Computed values

With RPBE, we obtain for the a fault with a vector of about [0.58 -0.66 0.5], which began as the Rh-rich antiphase boundary on (2 1 0) with displacement vector 1/2[1 -1 1] in CsCl-type RhAl (remark: not checked against measurements; it slid to another displacement vector as it relaxed) a γ_APB at μ_Al = μ_Al(elemental) of 2.403 J m⁻².
Calculations on an Al-rich APB in CsCl-structure OsAl, boundary plane (1 1 1), APB vector 1/2[1 -1 1] with DFT-r2SCAN (remark: not checked against measurements) yield a γ_APB at μ_Al = μ_Al(elemental) of -0.194 J m⁻².
Calculations on the Al-rich antiphase boundary on (1 0 0) with displacement vector 1/2[1 -1 1] in CsCl-type NiAl with RPBE (remark: not checked against measurements) yield a γ_APB at μ_Al = μ_Al(elemental) of 0.227 J m⁻².
Calculations on an Al-rich APB in CsCl-structure ScAl, boundary plane (1 0 0), APB vector 1/2[1 -1 1] with DFT-PBEsol (remark: not checked against measurements) yield a γ_APB at μ_Al = μ_Al(elemental) of 0.562 J m⁻².
With DFT-r2SCAN, we obtain for the Sc-rich antiphase boundary on (1 0 0) with displacement vector 1/2[1 -1 0] in L12 Al3Sc (remark: not checked against measurements) a γ_APB at μ_Al = μ_Al(elemental) of 1.065 J m⁻².
Calculations on the a fault with a vector of about [0.59 -0.59 0.59], which began as the antiphase boundary on (1 2 1) with displacement vector 1/2[1 -1 1] in CsCl-type RuAl with RPBE (remark: not checked against measurements; it slid to another displacement vector as it relaxed) yield an antiphase boundary energy γ_APB of 0.865 J m⁻².
Calculations on the a fault with a vector of about [0 -0.5 0.33], which began as the Mo-rich antiphase boundary on (0 0 1) with displacement vector 1/3[0 0 1] in C11b MoSi2 with RPBE (remark: not checked against measurements; it slid to another displacement vector as it relaxed) yield a γ_APB at μ_Si = μ_Si(elemental) of 1.852 J m⁻².
Calculations on the a fault with a vector of about [0.28 -0.32 0.39], which began as the antiphase boundary on (2 3 1) with displacement vector 1/2[1 -1 1] in CsCl-type IrAl with RPBE (remark: not checked against measurements; it slid to another displacement vector as it relaxed) yield an antiphase boundary energy γ_APB of 0.762 J m⁻².
Calculations on the Co-rich antiphase boundary on (1 1 1) with displacement vector 1/2[1 0 0] in fluorite CoSi2 with RPBE (remark: not checked against measurements) yield a γ_APB at μ_Si = μ_Si(elemental) of 0.396 J m⁻².
Calculations on the Au-rich antiphase boundary on (1 1 1) with displacement vector 1/2[1 0 0] in fluorite AuAl2 with DFT-r2SCAN (remark: not checked against measurements) yield a γ_APB at μ_Al = μ_Al(elemental) of 0.887 J m⁻².
Calculations on the antiphase boundary on (1 1 0) with displacement vector 1/2[1 -1 0] in L12 Al3Li with DFT-PBEsol (remark: not checked against measurements) yield an antiphase boundary energy γ_APB of 0.129 J m⁻².